With DFT (r2SCAN), we obtain for a tantalum interstitial defect (Ta(i)) in zinc-blende ZnS (F-43m, #216) (remark: the spin is unsure; a lower state may be missing) a Ta local moment for q = +4 (PAW sphere) of 0.55 Bohr magnetons, a Ta local moment for q = +3 (PAW sphere) of 1.18 Bohr magnetons, a Ta local moment for q = +2 (PAW sphere) of 1.66 Bohr magnetons and a Ta local moment for q = +1 (PAW sphere) of 1.15 Bohr magnetons.

Calculations on gaseous InFCl2 (name: dichlorofluoroindium) with binary-encounter-Bethe (BEB) theory on G0W0 levels//ωB97X-D3(BJ) (remark: not checked against measurements) yield a total ionization cross section at an incident electron energy of 15 eV of 1.07 Å², a total ionization cross section at an incident electron energy of 20 eV of 3.56 Å², a total ionization cross section at an incident electron energy of 30 eV of 6.96 Å², a total ionization cross section at an incident electron energy of 50 eV of 10.2 Å², a total ionization cross section at an incident electron energy of 70 eV of 11.1 Å² and a total ionization cross section at an incident electron energy of 100 eV of 11.1 Å².

Calculations on the reaction Al(N(CH3)2)(Cp)* → Al(N(CH3)2)* + (Cp)* on Al-terminated NiAl(100) with harmonic transition-state theory on rev-vdW-DF2 (remark: this method missed its lab check on barriers; the saddle is mainly another motion than the bond's breaking) yield a lg(k_rev/s⁻¹) at 300 °C, site-normalised, unit coverages of 0.8.

Calculations on an O atom (bonded to 3 Ga; 3.00 Å from the defect) at an O vacancy holding two H (charge +2; as one H on metal and a hydroxyl; the missing O was bonded to 3 Ga; nearest metals Ga at 1.9 Å, Ga at 2.2 Å, Ga at 2.3 Å, In at 3.5 Å and Ga at 3.7 Å) in amorphous In-Ga oxide (In:Ga = 1:5) with HSE06 on r2SCAN geometries (remark: such values missed their lab check; a learned potential made the glass) yield a C_Q(¹⁷O) of 6.50 MHz.